the reaction Ru(PhEt)(chd)* → Ru(cyclo[CH2CHCHCHCHCH])(PhEt)* + H* on Ru(10-15) precovered with 11.8 H per nm², 1.69 nm² cell, PhEt: ethylbenzene, chd: 1,3-cyclohexadiene
functional: rev-vdW-DF2
remark: this method missed its lab check on clean surfaces' barriers; the barrier may be too low, as DFT didn't follow the whole path
transition-state energy relative to that on the clean surface, both referenced to the gas phase: 1.79 eV

reaction Ti(N(CH3)2)3(Cp)* → Ti(cyclo[CCHCHCHCH])(N(CH3)2)3* + H* on Si-terminated C54-TiSi2(111) precovered with 7.7 CH3 per nm², lateral cell area: 1.82 nm²
functional: r2SCAN+rVV10//rev-vdW-DF2
remark: the same calculation in rev-vdW-DF2 missed its lab check on clean surfaces' barriers; the barrier may be too high, as the path starts above the reactants' lowest state; the surface itself rearranges; the layer rearranges into a higher form than its reference, and a lower one may exist; the clean surface was searched harder than the layer; it binds differently on the clean surface
transition-state energy relative to that on the clean surface, both referenced to the gas phase: 2.34 eV

reaction Ir(C2H4)2(Cp)* + O* → Ir(cyclo[CCHCHCHCH])(C2H4)2* + OH* on Ir(111) precovered with 5.0 O per nm², lateral cell area: 1.61 nm²
functional: r2SCAN+rVV10//rev-vdW-DF2
remark: the same calculation in rev-vdW-DF2 missed its lab check on clean surfaces' barriers; a lower path, on which other bonds change too, may exist; the clean surface was searched harder than the layer; the clean surface's cell may differ in width
transition-state energy relative to that on the clean surface, both referenced to the gas phase: 0.25 eV

the reaction CO2* → CO* + O* on Rh(211) precovered with 7.5 O per nm², 1.07 nm² cell
functional: rev-vdW-DF2
remark: this method missed its lab check on clean surfaces' barriers; the barrier may be too high, as the path starts above the reactants' lowest state; the layer rearranges into a higher form than its reference, and a lower one may exist; it binds differently on the clean surface
transition-state energy relative to that on the clean surface, both referenced to the gas phase: 0.93 eV

elementary step SiHCl3* → SiHCl2* + Cl* on CoSi(100) (Co/Si termination) precovered with 8.5 Cl nm⁻², lateral cell area: 1.17 nm²
functional: r2SCAN+rVV10//rev-vdW-DF2
remark: the same calculation in rev-vdW-DF2 missed its lab check on clean surfaces' barriers; the saddle has no imaginary mode on a rigid slab; the layer rearranges into a higher form than its reference, and a lower one may exist; the slab's lower magnetic state isn't used; it binds differently on the clean surface
transition-state energy relative to that on the clean surface, both referenced to the gas phase: 3.55 eV

MoBr4* → MoBr3* + Br* on Mo(110) already carrying 14.3 × 10¹⁴ Zn adatoms/cm², lateral cell area: 1.12 nm²
functional: r2SCAN+rVV10//rev-vdW-DF2
remark: the same calculation in rev-vdW-DF2 missed its lab check on clean surfaces' barriers; the clean surface's value is doubtful
transition-state energy relative to that on the clean surface, both referenced to the gas phase: 4.33 eV

Si2Cl6* → 2 SiCl3* over Si-terminated tetragonal MoSi2(112) bearing 4.8 I atoms/nm², lateral cell area: 1.24 nm²
functional: optB88-vdW//rev-vdW-DF2
remark: the same calculation in rev-vdW-DF2 missed its lab check on clean surfaces' barriers; the barrier may be too high, as the path starts above the reactants' lowest state; the surface itself rearranges; the layer rearranges into a higher form than its reference, and a lower one may exist; the clean surface's value is doubtful
transition-state energy relative to that on the clean surface, both referenced to the gas phase: 2.41 eV

reaction Co(tmeda)Cl2* → Co(CH3N(CH2)CH2CH2N(CH3)CH3)Cl2* + H* on Si-terminated CoSi2(111) precovered with 6.1 I per nm², 1.49 nm² cell, tmeda: tetramethylethylenediamine
functional: r2SCAN+rVV10//rev-vdW-DF2
remark: the same calculation in rev-vdW-DF2 missed its lab check on clean surfaces' barriers; the layer rearranges into a higher form than its reference, and a lower one may exist; the search may have missed a lower arrangement of the layer; the barrier may be too low, as DFT didn't follow the whole path; the clean surface was searched harder than the layer; it binds differently on the clean surface
transition-state energy relative to that on the clean surface, both referenced to the gas phase: 1.50 eV